First-principles data

formula & symmetry & method & shortest Ca–Au bond length [Å] & shortest Ba–Au bond length [Å] \\
\hline
AuBaCa & No. 14 & r2SCAN & 2.96 & 3.33 \\